r2SCAN+rVV10 gives DyHI₂ [P6₃/mmc] (remark: 4f moments left out) a net moment of 0.00 μB per atom.
r²SCAN gives Ba₂Pt₄Ge₅ [Cmcm] a net moment of 0.00 μB per atom.
r²SCAN gives V₇₂Ge₂₃AsN₂₄ [Fmm2] (remark: the magnetic order is undecided) a net moment of 0.01 μB per atom.
r2SCAN+rVV10 predicts that Sc₂V₂C₃ [C2/m] has a net moment of 0.00 μB per atom.
r²SCAN predicts that Ba₂₄MnMo₇O₄₈ [P1] (remark: the magnetic order is undecided) has a net moment of 0.04 μB per atom.
r²SCAN predicts that C14 Laves phase YRe₂ has a net moment of 0.00 μB per atom.
r²SCAN predicts that Hg₃(BO₃)(PO₄) [Pna2₁] has a net moment of 0.00 μB per atom.
r2SCAN+rVV10 predicts that chalcopyrite TlCuS₂ has a net moment of 0.00 μB per atom.
r²SCAN predicts that CaY2BeO5 [Pnma] has a net moment of 0.00 μB per atom.
r2SCAN+rVV10 gives Ge₂Te₃ [R3̄] a net moment of 0.00 μB per atom.
r2SCAN+U gives Y₇WMo₈F₄₈ [R3̄] (remark: the magnetic order is undecided) a net moment of 0.33 μB per atom.
r²SCAN gives Li₂AcCu₉ [R3̄m] a net moment of 0.00 μB per atom.
r²SCAN predicts that ScSb15O24 [Pm] has a net moment of 0.00 μB per atom.
r²SCAN gives MgTi₃ [Pm3̄m] a net moment of 0.00 μB per atom.
HSEsol gives Cs₁₆Hg₇ZnI₈Br₂₄ [Cm] a net moment of 0.00 μB per atom.
r²SCAN gives Rb2MgZnF6 [P4/mmm] a net moment of 0.00 μB per atom.
r2SCAN+rVV10 gives Pb2SnO4 [P42/mbc] a net moment of 0.00 μB per atom.
HSEsol gives Ba₁₆HfTi₇Se₃₂ [Cm] a net moment of 0.00 μB per atom.
r²SCAN gives Sr₂CoRu₃Si₄ [P4̄m2] a net moment of 0.00 μB per atom.
r²SCAN predicts that Zr₃Ti₅N₈ [R3̄m] has a net moment of 0.00 μB per atom.
HSE06 predicts that tristrontium aluminate [R3̄] has a net moment of 0.00 μB per atom.
HSEsol predicts that Cu₂Ga₂Te₃Se [C2] has a net moment of 0.00 μB per atom.
r2SCAN+rVV10 predicts that Rb₂GeTe₅ [I4/mcm] has a net moment of 0.00 μB per atom.
r2SCAN+rVV10 gives Ta₂NiSe₇ [C2/m] a net moment of 0.00 μB per atom.
r2SCAN+rVV10 gives Sr₂Pd₃In [R3̄m] a net moment of 0.00 μB per atom.
r2SCAN+U+rVV10 gives Mo₇TeBr₁₆Cl₈ [Cm] (remark: the magnetic order is undecided) a net moment of 0.06 μB per atom.
r2SCAN+rVV10 gives KInSe2 [Fdd2] a net moment of 0.00 μB per atom.
r2SCAN+rVV10 gives ScNbC₂ [R3̄m] a net moment of 0.00 μB per atom.
r²SCAN predicts that L12 NbZn3 [Pm-3m] has a net moment of 0.00 μB per atom.
r²SCAN predicts that pyrochlore Tm₂V₂O₇ (remark: 4f moments left out) has a net moment of 0.18 μB per atom.
r2SCAN+rVV10 gives Mn₂HfSe₆ [P3̄m1] (remark: the magnetic order is undecided) a net moment of 0.67 μB per atom.
r²SCAN gives Ga₂AlP₃ [I4̄m2] a net moment of 0.00 μB per atom.